Calculated properties

formula	space group	functional	result
ZnAl2Te	#123	r2SCAN+rVV10	share of sunlight that a flat surface absorbs 21 %; plasmonic quality −ε1/ε2 at 633 nm 1.14; reflectance at 633 nm 78 %; transmittance of daylight through a film 10 nm thick 21 %; contrast of the reflectance between polarisations at 633 nm 22 points
ZrTc2	Fd-3m	linear response in r2SCAN	electron-phonon coupling λ in r2SCAN 1.77